First-principles data

Calculations on Bi4Se5 [P21/m] with r2SCAN+rVV10 yield a density of 7.67 g/cm³, an energy above competing phases of 5 meV/atom, a cohesive energy of 3.03 eV/atom and a states at Fermi level of 0.00 per eV per atom.
With r2SCAN, we obtain for the (10-1) surface of CaBe(CO3)2 [C2/c] an ionization energy of 6.98 eV.
Calculations on Ir$_2$AsO$_5$ [Immm, no. 71] with r2SCAN+rVV10 yield a volume of 10.7 Å³ per atom.
Calculations on AlSnAsO4 [R3m] with r2SCAN+rVV10 yield a formation energy of -1.82 eV per atom.
Calculations on HfMnB$_4$ (hafnium manganese boride) [Pbam, no. 55] (compare: mixture) with RPBE yield a volume in RPBE of 8.91 Å³ per atom, a formation energy in RPBE of -0.662 eV per atom and a largest moment on an atom in RPBE of 0.73 μB.
Calculations on intermetallic Ni$_6$Pt$_5$ [P1, no. 1] with r2SCAN yield a largest atomic moment of 0.99 μB, a magnetisation of 0.57 T, a size of the spin polarisation at Fermi level of 57 % and a lead of parallel spins over the best other order of 50 meV per magnetic atom.
Calculations on a (10-11)-oriented surface of CsRb$_2$TlAt$_4$ [R-3m, no. 166] with r2SCAN+rVV10 yield a surface energy of 0.26 J/m².
With r2SCAN, we obtain for Co2SiO4 [I-42d] a largest altermagnetic splitting of 0.08 eV, a mean altermagnetic splitting of 0.014 eV and a lead of the best altermagnetic order over the best other of 1.6 meV per magnetic atom.
Calculations on Au$_2$Si$_3$Bi [P2$_1$/m, no. 11] with r2SCAN yield a formation energy of 0.08 eV per atom.
Calculations on AlTi$_4$Mo$_{16}$S$_{32}$ (aluminum titanium molybdenum sulfide) [P-43m, no. 215] with r2SCAN yield a shear modulus of 39 GPa and a Young's modulus of 104 GPa.
Calculations on NaNi$_4$O$_8$ (sodium nickel oxide) [C2/m, no. 12] with r2SCAN yield a shear modulus of 38 GPa and a Young's modulus of 96 GPa.
With r2SCAN, we obtain for CoB (cobalt monoboride) [R-3m, no. 166] a density of 6.98 g/cm³, an energy above competing phases of 288 meV/atom, a cohesive energy of 5.46 eV/atom and a states at Fermi level of 0.17 per eV per atom. Experiment gives CoB (Pnma) a density of 7.25 g/cm³ (single crystal, 291 K, specific gravity).